Simulation summary

## SrZrSe3 in Pnma, (101) surface
r²SCAN results
ionization potential: 5.34 eV

## monoclinic Zn4Ta2O9(100) surface in C2/c, monoclinic
r²SCAN results
ionization potential: 6.58 eV

## monoclinic NdCuO3(111) surface in C2/m, monoclinic
r²SCAN results
remark: 4f levels left out
ionization potential: 5.98 eV

## Li2CaHf2N4 in R-3m, (0001) surface
r²SCAN results
ionization potential: 2.24 eV

## Ni4TiO6 in Fddd, (103) surface
r²SCAN+U results
ionization potential: 5.51 eV

## Y2Bi4O8Te in P42/mcm, (001) surface
r²SCAN+rVV10 results
ionization potential: 5.32 eV

## orthorhombic sodium tantalum oxide(101) surface in Pnma, orthorhombic
r²SCAN results
ionization potential: 5.58 eV

## Cd2RuCl6 in Pnnm, (110) surface
r²SCAN+rVV10 results
ionization potential: 5.79 eV

## orthorhombic SrBiCuS3(001) surface in Cmcm, orthorhombic
r²SCAN results
ionization potential: 4.53 eV

## monoclinic Sc5Se5S3(001) surface in P21, monoclinic
r²SCAN+rVV10 results
ionization potential: 5.78 eV

## hexagonal beryllia (BeO) in P63/mmc, hexagonal, (0001) surface plane
r²SCAN+rVV10 results
ionization potential: 7.21 eV

## trigonal Be4TeSe3(11-20) surface in P3m1, trigonal
r²SCAN+rVV10 results
ionization potential: 5.41 eV

## trigonal Ca3AuI5(0001) surface in P-3m1, trigonal
r²SCAN+rVV10 results
ionization potential: 5.63 eV

## Cs2WO4 in C2, (001) surface
r²SCAN+rVV10 results
ionization potential: 5.50 eV

## chalcopyrite cadmium silicon diarsenide(110) surface in I-42d, tetragonal
r²SCAN+rVV10 results
ionization potential: 5.45 eV

## hexagonal LiSrP(10-11) surface in P63/mmc, hexagonal
r²SCAN results
ionization potential: 2.57 eV

## trigonal Cd3Si2Se6(10-10) surface in P-31c, trigonal
r²SCAN+rVV10 results
ionization potential: 5.57 eV

## Cs3MgCl5 in I4/mcm, (100) surface
r²SCAN+rVV10 results
ionization potential: 5.99 eV

## monoclinic Zn3Ga2Sn2SiN8(010) surface in Pc, monoclinic
r²SCAN results
ionization potential: 5.52 eV

## trigonal Ca9As2Se6(2-1-12) surface in P-31m, trigonal
r²SCAN results
ionization potential: 4.01 eV

## tetragonal Na2CuSbSe4(100) surface in I-4, tetragonal
r²SCAN results
ionization potential: 5.41 eV

## orthorhombic Ba2PtO3(001) surface in Immm, orthorhombic
r²SCAN results
ionization potential: 1.97 eV

## orthorhombic AlSi2C2N(310) surface in Cmc21, orthorhombic
r²SCAN+rVV10 results
ionization potential: 5.50 eV

## LuHf2ZrN5 in Cmcm, (130) surface
r²SCAN results
ionization potential: 3.74 eV